First-principles data

PBEsol predicts that Cs2HgS2 in Pbam has a volume of 36.2 Å³/atom.
r2SCAN predicts that Ga<sub>2</sub>AlAs<sub>2</sub>Sb in Imm2 has a cell parameter a of 4.128 angstrom, a b-axis length of 4.131 angstrom, a unit-cell edge length c of 17.48 angstrom, a volumetric mass density of 4.880 g/cm^3, a mean nearest-neighbour distance of 2.503 angstrom and a d<sub>min</sub>(Ga–first shell) of 2.482 angstrom.
PBEsol gives Bi in P4/nmm (at 1 GPa) a DOS within ~0.2 eV of E<sub>F</sub> of 0.550 states/eV per atom.
PBE+D3(BJ) predicts that zinc monoselenide (ZnSe) in P4/nmm has a formation enthalpy of -0.49 eV/atom. In experiments on ZnSe (F-43m), the formation enthalpy is -163 kJ/mol (298 K).